Crystal, Space group, System, Functional, Remark, Result, observed
tetragonal Hf3GeO8, "I-42m, no. 121", -, strained cells' stresses (r2SCAN), -, P-wave modulus (AMSET input) 301 GPa, -
hexagonal InGaO3, P63/mmc, -, AMSET (on r2SCAN's bands), -, electron mobility (μe) in the PD 350.9 cm²/(V s); hole mobility in the photodiode 8.0 cm²/(V s), -
orthorhombic K2ZrSe3 (potassium zirconium selenide), "Cmc21, no. 36", -, "AMSET without the carriers' screening of phonons (r2SCAN's bands fitted to HSE06's, with spin-orbit coupling)", -, "AMSET-calculated electron mobility μe at 600 K 2 cm²/(V s); peak n-type thermoelectric power factor S²σ at 600 K from AMSET 3.3 μW/(cm K²); S (AMSET, ne = 10¹⁹ cm⁻³, T = 600 K) -457 μV K⁻¹; zT_max (n-type, 600 K, assumed κ_lat) 0.18; electron drift mobility along the second-best axis at T = 600 K from AMSET 1 cm²/(V s); intrinsic electron–polar-phonon scattering rate at 600 K 712.1 per ps", -
orthorhombic YScO3 (yttrium scandium oxide), "Pnma, no. 62", temperature: 300, "Boltzmann equation in PET-MAD, on a structure that the potential relaxed and DFT didn't", -, "average phonon thermal conductivity at 300 K from Boltzmann transport with an ML potential 4.47 W m⁻¹ K⁻¹; largest principal value of the lattice thermal conductivity tensor at 300 K (machine learning interatomic potential, phonon BTE) 5.11 W m⁻¹ K⁻¹; lowest directional lattice thermal conductivity at 300 K from the Boltzmann transport equation with a machine-learning interatomic potential 3.69 W m⁻¹ K⁻¹; lattice thermal conductivity anisotropy ratio κ_max/κ_min at 300 K (BTE, machine-learned potential) 1.39; average lattice thermal conductivity without isotope scattering at 300 K from the Boltzmann transport equation with a machine-learned interatomic potential 4.48 W m⁻¹ K⁻¹; mean frequency-normalised phonon linewidth at 300 K from MLIP-based Boltzmann transport 2.70 %", "YScO3 (cubic sesquioxide, Ia-3): thermal conductivity = 4.1 W/(m K) (single crystal, undoped)"
La3Al5O12 garnet, -, -, r²SCAN, -, theoretical density 5.18 g cm⁻³; E_hull (compound itself excluded from the hull) 70 meV per atom; crystal binding energy relative to isolated atoms 6.66 eV per atom, -
(110) trirutile MgTa2O6 surface, -, -, r²SCAN, -, E_surf 1.05 J/m2, -
trigonal SrMg2N2 (strontium magnesium nitride), "P-3m1, no. 164", -, HSE06, -, computed Eg^dir 2.88 eV, -
ZrIr, Cmcm, (010) surface, r²SCAN, -, E_surf 1.80 J/m2, -
Ag2ZrTeO6, R-3, (02-21) surface, r²SCAN, may be polar, E_surf 1.22 J/m2, -
orthorhombic Ga2Al2Sb2O9, "Pbam, no. 55", -, Boltzmann equation in r2SCAN+U, -, "relative coherence contribution to the lattice thermal conductivity at 300 K (r2SCAN+U) 9.3 %; κL,max/κL,min at 300 K from the r²SCAN+U phonon BTE 1.78; lowest directional κL at 300 K (r2SCAN+U, phonon BTE) 3.68 W m⁻¹ K⁻¹; average frequency-normalised phonon broadening at 300 K at the r2SCAN+U level 3.3 %; average lattice thermal conductivity at 300 K from the Boltzmann transport equation with r2SCAN+U 4.96 W m⁻¹ K⁻¹", -
rhombohedral Ba2N (barium nitride), "R-3m, no. 166", -, rev-vdW-DF2, -, theoretical density 4.70 g cm⁻³; E_hull (compound itself excluded from the hull) -14 meV per atom; density of states at the Fermi energy 0.78 per eV per atom, -
tetragonal In2SbP, "I-42d, no. 122", -, r2SCAN+rVV10, -, formation energy from the elements -0.26 eV per atom, -
MgNi2F6, P42/mnm, -, r2SCAN+U, -, computed VBM–CBM gap 5.14 eV, -
monoclinic Hf2NiGe (hafnium nickel germanide), "P21/m, no. 11", -, r²SCAN, -, "middle principal plasma frequency normalised by the highest 0.91; integrated solar absorptance A_sol of an optically flat surface 46 %; T_vis (daylight, 10 nm thick film) 35 %; negative of the ratio of the real to the imaginary part of the permittivity at 633 nm 0.08; R at 633 nm 51 %; polarised reflectance contrast ΔR at 633 nm 6 points", -
pyrochlore Y2Ti2O7, "Fd-3m, no. 227", -, r2SCAN+rVV10, -, highest AO figure of merit for longitudinal acoustic waves 0.63 10⁻¹⁵ s³/kg; maximum Brillouin figure of merit n⁷p²/(ρv) 53.0 10⁻⁹ m² s/kg; dn_avg/dP -0.58 10⁻³ per GPa; highest photoelastic stress coefficient 3.67 per TPa, -
monoclinic Na4SnO3 (sodium tin oxide), "Cc, no. 9", (10-1) slab, r²SCAN, -, E_surf 0.52 J/m2, -